Q: What does HSE06 give for the (100) face of AsGa$_{4}$InSb$_{4}$ (Imm2) (film thickness 4.3 Å)?
A: The surface energy is 0.42 J/m².

Q: What does r2SCAN give for the (110) face of Mo$_{3}$Ta$_{2}$ (P4/mmm) (film thickness 9.0 Å)?
A: The surface energy is 2.93 J/m².

Q: What does HSE06 give for the (100) surface of NbW2Mo8 (C2/m) (5.6 Å film) (remark: doubtful: it includes the strain energy of another functional's geometry)?
A: The surface energy is 3.99 J/m².

Q: What does PBEsol give for the (100) surface of BaMg2AuZn (I4mm) (6.7 Å film)?
A: The surface energy is 0.75 J/m².